Calculated properties

Li3Mn2SnAs [P4mm], start: HSE06 | DFT (HSE06) | bandgap of the HSE06 calculation used as input to G0W0: 0.38 eV
chromium antimonate [Cmmm] | DFT (HSE06) | bandgap of the HSE06 calculation used as input to G0W0: 2.98 eV
Fe$_{3}$VO$_{6}$ [R3], start: HSE06 | DFT (HSE06) | bandgap of the HSE06 calculation used as input to G0W0: 2.08 eV
KZnCrO$_{3}$ [R3m], start: HSE06 | DFT (HSE06) | bandgap of the HSE06 calculation used as input to G0W0: 3.56 eV
CdCrF$_{6}$ [R$\bar{3}$] | DFT (HSE06) | bandgap of the HSE06 calculation used as input to G0W0: 3.16 eV
MgFeO$_{2}$ [I4$_{1}$/a], start: HSE06 | DFT (HSE06) | bandgap of the HSE06 calculation used as input to G0W0: 2.33 eV
Zn$_{2}$FeO$_{3}$ [Cmc2$_{1}$], start: HSE06 | DFT (HSE06) | bandgap of the HSE06 calculation used as input to G0W0: 0.86 eV
cubic perovskite AgNiF$_{3}$ [Pm$\bar{3}$m], start: HSE06 | DFT (HSE06) | bandgap of the HSE06 calculation used as input to G0W0: 3.61 eV
ZnFeF$_{4}$ [Cmmm], start: HSE06 | DFT (HSE06) | bandgap of the HSE06 calculation used as input to G0W0: 2.84 eV
iron(III) antimonate [I4$_{1}$md], start: HSE06 | DFT (HSE06) | bandgap of the HSE06 calculation used as input to G0W0: 2.78 eV